Within r2SCAN+rVV10, the reaction O-SiCl3* + H2O → O-SiCl2(OH)* + HCl (co-reactant's ligand exchange; following O-H* + SiCl4 → O-SiCl3* + HCl; the grafted Si is bonded to one O of the surface) on α-cristobalite SiO2(101) surface with a single-silanol density of 4.9 nm⁻² (slab model with a 1.63 nm² lateral cell) is found to have a lower bound on the imaginary frequency of the transition state of 183 1/cm.
The reaction F* + H* → HF(g) (recombinative desorption) at the two atoms of one dimer (Si-F and Si-H) on otherwise H-covered Si(001)-2×1 (2.36 nm² cell) was studied in r2SCAN+rVV10 (remark: the saddle may be that of another motion; so low a frequency is only rough), where its lower bound on the imaginary frequency of the transition state equals 33 1/cm.